{"formula": "gas-phase reaction Al(C2H5)Cl2 → Al(C2H5)Cl + Cl", "xc": "r²SCAN-D4//PBE0-D3(BJ)", "remark": "not checked against measurements", "reaction enthalpy at 298 K [kJ/mol]": 487.9}
{"formula": "B-doped layered hexagonal GaN (25% of cation sites, layers held flat)", "case": "zero stress, one Ga36B12N48 special quasirandom structure (SQS)", "xc": "r2SCAN meta-GGA", "remark": "not checked against measurements", "cell length a [Å]": 3.056, "unit-cell edge c [Å]": 5.336}
{"formula": "unsupported slab model of β-Ga2O3(010) built from 10 cation layers of the C2/m crystal", "case": "indexed in a 12.2 × 3.0 × 5.8 Å basis, double-sided H2O adsorption, 2 per side per 69 Å² cell", "xc": "r²SCAN+rVV10", "remark": "not checked against measurements", "⟨d_M–OH⟩ for surface μ_2-OH [Å]": 1.91, "mean Bader charge q_B of surface OH species shared by 2 metal centres [e]": -0.62, "average metal–H2O bond length of surface μ_1-H2O [Å]": 2.00, "mean Bader charge q_B of surface H2O ligands bound to 1 metal centre [e]": 0.05}
{"formula": "hafnium silicate", "sg": "I41/amd", "case": "V_O-Si_Hf, charge +2, Cs symmetry, local vibrational mode: the 5th highest of 5, mostly of atoms other than the defect's Si, in a phonon gap", "xc": "r2SCAN meta-GGA", "remark": "its lab check passed, but had no case like this; may lie within the host's longitudinal optical band", "isotopic shift Δν in the harmonic approximation (³⁰Si relative to ²⁸Si at the Si atom of the defect) [cm^-1]": -1.4}